First-principles data

Zr3W in Pm-3n by TM → volume 20.4 Å³/atom
MgAcGeBr in R-3m, at 1.5 GPa by r2SCAN+D3(BJ) → volume 29.3 Å³/atom